Ti2Mo2N3 (#139); HSE06; computed VBM–CBM gap: 0.00 eV
ScBiSe (#129); PET-OMAD-S (machine-learned potential); elastic stiffness c44: 24.13 GPa; Poisson's ratio (Hill): 0.257; speed of sound (longitudinal, polycrystalline): 3.619 km s⁻¹; speed of sound (shear waves, polycrystal): 2.071 km s⁻¹; Debye temperature (elastic): 235.9 K
orthorhombic InS, scandium at the indium position, 1 in every 16 substituted; r²SCAN (remark: doubtful: it includes the strain energy of another functional's geometry); substitutional energy: -1.87 eV
Li2Mn3Te4 (#8); SCAN; max. atomic spin moment ms: 4.405 Bohr magnetons
Ga2TeSe4 (C2/m); rVV10; enthalpy of formation: -0.39 eV per atom
Sb2AsTeSe (#12); r²SCAN; electronic DOS in a window of about ±0.4 eV centered on the Fermi energy: 0.147 states/eV per atom
Fe7Pt3Ni2 (#10), tungsten at the iron position (site 4 of 5), 1 in every 14 substituted; LDA; electronic DOS in a window of about ±0.4 eV centered on the Fermi energy: 1.014 states/eV per atom; spin polarization around the Fermi energy: -30.60 %; total spin magnetic moment of the cell: 36.25 Bohr magnetons; max. atomic spin moment ms: 2.697 Bohr magnetons
Mg2PbS3(11-20) slab (#164), film 9.5 angstroms in thickness; PET-OMat-S (machine-learned potential); E_surf: 0.61 J m-2
TiSn3S8 (#10), two-dimensional structure, 1-layer; N12-SX; conduction band minimum below the vacuum level: 5.60 eV
InGaPSb(010) slab (#8), film 10.6 angstroms in thickness; PET-MAD-S 1.6+D3(BJ) (machine-learned potential); E_surf: 0.65 J m-2
ScCuZnAl (#216), manganese at the scandium position, 1 in every 8 substituted; PBEsol+DMFT; maximum long-time d-shell magnetic moment in the paramagnetic phase: 3.444 Bohr magnetons; highest instantaneous on-site magnetic moment of the d electrons: 3.576 Bohr magnetons
gamma′-TaCo3, rhenium at the tantalum position, 1 in every 8 substituted; LDA; electronic DOS in a window of about ±0.4 eV centered on the Fermi energy: 1.034 states/eV per atom